At the B1WC level, Be3ZnTe2S2 (Cmm2) shows a volume of 19.1 A^3/atom.

According to RPA@r2SCAN, orthorhombic B3PN2 (Cmcm, #63) (remark: doubtful: the cell and its end members may not have kept one structure) has an excess enthalpy over a mechanical mixture of P63/mmc BN and P63/mmc BP of 273.5 meV atom⁻¹.

At the HSE level, Sn substituting for Ga (9-fold site) in Hf3Co2Ga4 (P-6) (25% Sn) shows a density of electronic states g(E) within roughly 0.4 eV on either side of the Fermi level of 0.234 states/eV per atom.

At the r²SCAN level, triclinic indium tin selenide (InSnSe3) (P-1, #2) shows a cell length a of 6.244 angstrom, a unit-cell edge length b of 7.022 angstrom and a c lattice constant of 7.648 angstrom.

According to r²SCAN, Ge3SeTe2 (P3m1) has a m_e* of 0.23 m₀.

At the r²SCAN level, a neutral hafnium vacancy (VHf) (site 6 of 6) in monoclinic Hf6TiC5N2 (Cm, #8) (supercell size: 42 atoms, reference: pure elements) shows an E_form of 6.50 eV.

At the rev-vdW-DF2 level, Mg4Ir2GeSi (P-6m2) shows a density of electronic states g(E) within roughly 0.4 eV on either side of the Fermi level of 0.254 states/eV per atom.

According to GGA-PBEsol, ZrTiGe2Te2 (P4mm) has an incompressibility of 100 GPa.

At the HSE06+D3(BJ) level, selenium-site iodine (ISe) (site 4 of 7) in trigonal NbW3Se7Te (P3m1, #156) (on 1 of 21 sublattice sites) shows a density of electronic states g(E) within roughly 0.4 eV on either side of the Fermi level of 0.171 states/eV per atom.

According to vdW-DF, a (10-10) film of Zr8NO2 (about 12 Å thick (on the ordered crystal's own axes), with Se for the outermost O) has a work function φ of 3.11 eV.

At the GGA-PBEsol level, germanium-site indium (InGe) (site 4 of 5) in monoclinic SnGe5Te6 (Cm, #8) (on 1 of 15 sublattice sites) shows a substitutional energy of -0.13 eV.

At the HSE level, M-type lutetium orthotantalate (C2/c, #15) shows a computed largest spacing between adjacent energy levels near the Fermi level of 5.704 eV and a computed E_LUMO − E_HOMO of 5.704 eV.

At the DFT-LDA level, rhombohedral Ti3Nb2Al2 intermetallic (R-3m, #166) shows a volume of 16.1 A^3/atom.

According to SG4, a (10-11)-oriented AlB2-type yttrium diboride surface (P6/mmm, #191) (slab thickness = 11.4 Å) (remark: doubtful: it includes the strain energy of another functional's geometry) has a surface energy σ of 2.01 J m-2.

According to MS0, a neutral oxygen vacancy (VO) (site 1 of 3) in orthorhombic RbO4Br (Pnma, #62) (supercell size: 48 atoms, reference: pure elements) (remark: doubtful: it includes the strain energy of another functional's geometry) has an E_form of -0.47 eV.

According to rSCAN, hexagonal Ca9TeSe2C9 (P-62m, #189) (remark: doubtful) has a m_e* of 1.24 m₀.